compound & space group & theory & result \\
\hline
trigonal Co5Pd & No. 164 & SevenNet-0 (machine-learned potential) & C44 44.62 GPa; Poisson's ratio (Hill) 0.362 \\
rhombohedral AgLaMgPd & No. 160 & PET-OMAD-S (machine-learned potential) & C44 20.38 GPa; Poisson's ratio (Hill) 0.341; longitudinal wave velocity of the polycrystalline aggregate 3.510 km s⁻¹; shear sound speed (polycrystalline) 1.725 km s⁻¹; Debye temperature from elastic wave velocities 204.4 K \\
rhombohedral BCd2Cl2CsO3 & No. 155 & DFT (PBEsol) & C44 4.28 GPa; maximum zone-centre vibrational frequency of the computational cell 1224 cm⁻¹; Poisson's ratio (Hill) 0.349; longitudinal wave velocity of the polycrystalline aggregate 3.209 km s⁻¹; shear sound speed (polycrystalline) 1.546 km s⁻¹; Debye temperature from elastic wave velocities 173.9 K \\
tetragonal Ag4Pd5 & No. 139 & EAM (force field) & C44 59.18 GPa; Poisson's ratio (Hill) 0.377; longitudinal wave velocity of the polycrystalline aggregate 4.176 km s⁻¹; shear sound speed (polycrystalline) 1.856 km s⁻¹; Debye temperature from elastic wave velocities 249.4 K \\